DFT results

Q: What does GGA-PBEsol give for SnTiBa₂O₆ in Pmm2, No. 25 ((010)-plane biaxial strain: +1%)?
A: The maximum first-shell bond length around tin is 2.077 angstrom and the out-of-plane strain normal to (010) is -0.625 %.

Task: estimate the GGA-PBEsol result for W₃Nb in P4/mmm, No. 123 (+4.5% shear deformation between [100] and [001]).
Answer: near-Fermi-level density of states (DOS, window half-width ≈ 0.2 eV) 0.390 states/eV per atom, mean Fermi velocity ⟨v_F⟩ 7.905 10⁵ m/s, energy relative to the unstrained structure 12.92 meV/atom and shearing stress (τ) 5.477 GPa

Q: What does DFT-LDA give for Zr₂NbO₆ in P3̄m1, No. 164 ((0001)-plane biaxial strain: +3.6%) (remark: doubtful: the average over energy may be far from the value at the Fermi level itself, and can even change the other way)?
A: The near-Fermi-level density of states (DOS, window half-width ≈ 0.2 eV) is 0.658 states/eV per atom.

Q: What does GGA-PBE give for ordered Mg₀.₅Zn₀.₅Cl₂ in Cmmm, No. 65?
A: The average volume per atom is 22.3 Å³/atom.

Q: What does DFT-LDA give for gadolinium oxide bromide in P4/nmm, No. 129 ((001)-plane biaxial strain: -2%)?
A: The largest atomic spin magnetic moment is 6.873 μ_B.

Task: estimate the GGA-PBE result for cubic pyrochlore Nb₂Pb₂O₇ ((001)-plane biaxial strain: -1.6%) (remark: doubtful).
Answer: hole eff. mass (directional harmonic avg.) 1.677 m_0

Task: estimate the PET-MAD-S 1.6 (machine-learned potential) result for Ga₃As₂Sb in P3m1, No. 156 ((0001)-plane biaxial strain: -2%).
Answer: average volume per atom 24.1 Å³/atom

Task: estimate the GGA-PBEsol result for Ti₂SrB₂O₇ in R32, No. 155 (+3% uniaxial deformation along [112̄0]).
Answer: largest atomic spin magnetic moment 0.868 μ_B, energy relative to the unstrained structure 2.965 meV/atom and uniaxial stress (+ tensile, − compressive) 2.118 GPa

Q: What does r²SCAN give for InZn₂LiS₄ in I4̄2m, No. 121 (0.5 GPa)?
A: The average volume per atom is 20.8 Å³/atom.

Task: estimate the GGA-PBEsol result for niobium monophosphide in I4₁md, No. 109 ((100)-plane biaxial strain: +1%).
Answer: energy relative to the unstrained structure 2.863 meV/atom and mean in-plane normal stress in the tension-positive convention 3.064 GPa

Q: What does GGA-PBEsol give for yttrium orthotantalate in P4̄m2, No. 115 (6 GPa) (remark: doubtful)?
A: The effective mass of electrons is 0.64 m_0.

Task: estimate the r²SCAN result for Al₂Th₃ in P4/mbm, No. 127 ((001)-plane biaxial strain: -1.5%).
Answer: near-Fermi-level density of states (DOS, window half-width ≈ 0.2 eV) 1.170 states/eV per atom, energy relative to the unstrained structure 4.054 meV/atom and mean in-plane normal stress in the tension-positive convention -1.478 GPa